Simulation summary

crystal  case  functional  remark  result
Al(dmap)I adsorbed on Al-terminated NiAl(100)  dmap: 1-dimethylamino-2-propoxide  rev-vdW-DF2  some starts fell apart, so it may be short-lived  Al-N bond length within the adsorbate 2.06 Å; longest C-N bond length within the adsorbate 1.49 Å; Al-I bond length within the adsorbate 2.69 Å
Al(CH3CH(CH2)CH3)(dmap) adsorbed on Al-terminated Ni2Al3(10-11)  dmap: 1-dimethylamino-2-propoxide  rev-vdW-DF2  -  Al-N bond length within the adsorbate 2.10 Å; longest C-N bond length within the adsorbate 1.49 Å